Computed values

bare Ru(0001) surface, reaction [C6H6N]* + Ru(cymene)(chd) → [C6H6N]Ru(cymene)* + chd (Ru(cymene)(chd) = (1,3-cyclohexadiene)(p-cymene)ruthenium) at a full inhibitor layer of aniline (bound by aniline → C6H6N* + ½ H2; 1.9 per nm²), less one molecule per cell,, 1.57 nm² cell by r²SCAN+rVV10 (remark: not checked against measurements; the separated products may be too high) → reaction energy from the separated reactants to the separated products -1.00 eV